Crystal  Space group  Case  Method  Remark  Result
Ni  -  Au on a lattice site, 1 in 27  r2SCAN meta-GGA  doubtful  total spin magnetic moment of the cell 17.95 μ_B
ZrHfN<sub>2</sub>(100) slab  Pmmn, orthorhombic  7.9 Å film  DFT (PBEsol)  -  vacuum work function 3.89 eV
Sn3Ge2Si  P3m1  As substituting for Sn (next to 3 Ge and 1 Sn), 1 in 12  DFT (PBE)  -  energy of substitution 0.40 eV
GaAl2As3  Imm2  (100) surface, 8.1 Å film  DFT-LDA  -  valence band maximum below the vacuum level 5.33 eV